Calculated properties

detailed balance with unit sticking on optB88-vdW//rev-vdW-DF2 predicts that Al(C₂H₅)₂Br adsorbed on the Al-terminated (110) surface of γ-TiAl (remark: the same calculation in rev-vdW-DF2 missed its lab check on binding energies; some starts fell apart, so it may be short-lived) has a log10(kd/s⁻¹) for desorption at 200 °C of 2.6, a log10(kd/s⁻¹) for desorption at 300 °C of 5.3 and a log10(kd/s⁻¹) for desorption at 400 °C of 7.1.